DFT results

hexagonal Ca6Co6IBr2(0001) surface (P-6m2), slab: large by learned potential, on a structure that it relaxed and DFT didn't -> hydrogen adsorption energy predicted by a machine-learning interatomic potential on a structure optimised by the potential rather than by DFT -0.40 eV, sulfur adsorption energy predicted by a machine-learning interatomic potential on a structure optimised by the potential rather than by DFT -1.56 eV, MLIP-predicted adsorption energy difference (H minus S) at the MLIP-optimized geometry without DFT reoptimization 1.16 eV
trigonal ZnRu2O6(10-10) surface (P321), slab: large by learned potential, on a structure that it relaxed and DFT didn't -> hydrogen adsorption energy predicted by a machine-learning interatomic potential on a structure optimised by the potential rather than by DFT -1.53 eV, sulfur adsorption energy predicted by a machine-learning interatomic potential on a structure optimised by the potential rather than by DFT -1.34 eV, MLIP-predicted adsorption energy difference (H minus S) at the MLIP-optimized geometry without DFT reoptimization -0.18 eV
orthorhombic ErNiSi3(010) surface (Cmmm) by learned potential, on a structure that it relaxed and DFT didn't -> hydrogen adsorption energy predicted by a machine-learning interatomic potential on a structure optimised by the potential rather than by DFT -0.52 eV, ML-potential ΔE_ads(CO) on the ML-relaxed, not DFT-relaxed, structure -0.73 eV, MLIP-predicted ΔE_H* − ΔE_CO* on a structure relaxed with the MLIP only 0.21 eV
orthorhombic ScNiAl2(010) surface (Cmcm) by learned potential, on a structure that it relaxed and DFT didn't -> hydrogen adsorption energy predicted by a machine-learning interatomic potential on a structure optimised by the potential rather than by DFT -0.49 eV, ML-potential ΔE_ads(CO) on the ML-relaxed, not DFT-relaxed, structure -1.52 eV, MLIP-predicted ΔE_H* − ΔE_CO* on a structure relaxed with the MLIP only 1.03 eV
Y2Co3Ru3B4 (P2/m), (001) surface by learned potential, on a structure that it relaxed and DFT didn't -> hydrogen adsorption energy predicted by a machine-learning interatomic potential on a structure optimised by the potential rather than by DFT -0.96 eV
monoclinic Ti3O5(001) surface (C2/m), slab: large by learned potential, on a structure that it relaxed and DFT didn't -> hydrogen adsorption energy predicted by a machine-learning interatomic potential on a structure optimised by the potential rather than by DFT 0.286 eV
orthorhombic Ni3(AsO4)2(010) surface by learned potential, on a structure that it relaxed and DFT didn't -> hydrogen adsorption energy predicted by a machine-learning interatomic potential on a structure optimised by the potential rather than by DFT -2.02 eV